DFT results

r2SCAN+rVV10 gives the reaction AlH3* → Al vacancy + AlH3(g) at a top Al atom (originally bonded to 6 F) on 6-coordinate surface site on α-AlF₃(011̄2) (1.92 nm² slab cell) (remark: not checked against measurements) an etch product desorption energy of 4.45 eV.
rev-vdW-DF2//r2SCAN+rVV10 gives the reaction Zr(PEt3)* + 4 F* → Zr vacancy + ZrF4(PEt3)(g) at a top Zr atom (originally bonded to 6 F; already out on the surface, 6.4 Å from its lattice site) on fluorinated monoclinic ZrO2(-111), with 18.0 F per nm² (in a rebuilt form of the surface, 1.33 nm² cell) (remark: not checked against measurements; a state may be metastable; the surface has many rebuilt forms, and lower ones may exist; the surface is metastable, as it has a lower form) an etch product desorption energy of 2.80 eV.